Formula  Space group  System  Functional  Remark  Result
Ga2SnTe  I-42d  -  r2SCAN+rVV10 and r2SCAN  -  mean electronic permittivity 16.24
Mg4GeSi  R-3m  -  r2SCAN  -  vibrational free energy (50 K) 40 meV/atom; vibrational free energy (100 K) 38 meV/atom; vibrational free energy (200 K) 24 meV/atom; vibrational free energy (298 K) 1 meV/atom; vibrational free energy (600 K) -112 meV/atom; vibrational free energy (1000 K) -320 meV/atom
cubic GeTe  -  Ge 3d core level, reference: germanium, in space group 227  r2SCAN  -  binding energy from the valence band top 29.73 eV; binding energy shift 0.37 eV; initial state part of the shift 0.71 eV; screening part of the shift -0.35 eV
TiW3  Fm-3m  at 300 kelvin  r2SCAN  -  median free path (heat carriers) 190 nm; median speed (heat carriers) 2.6 km/s; median lifetime (heat carriers) 74 ps
Ta4FeP  P4/mcc  -  r2SCAN  without LO-TO splitting  top optical phonon 363 cm⁻¹
BaCuLaTe3  Pnma  -  r2SCAN+rVV10  -  vibrational free energy (50 K) 16 meV/atom; vibrational free energy (100 K) 8 meV/atom; vibrational free energy (200 K) -22 meV/atom; vibrational free energy (298 K) -65 meV/atom; vibrational free energy (600 K) -241 meV/atom; vibrational free energy (1000 K) -534 meV/atom
Al2Ba3P4  Pnma  -  r2SCAN+rVV10  -  mean on site force constant (Ba) 64 N/m; mean on site force constant (Al) 149 N/m; mean on site force constant (P) 116 N/m
Al2AsP  P-4m2  -  r2SCAN  -  elastic constant (C11) 157 GPa; elastic constant (C12) 31.6 GPa; elastic constant (C13) 61.0 GPa; elastic constant (C33) 127 GPa; elastic constant (C44) 62.2 GPa; elastic constant (C66) 32.9 GPa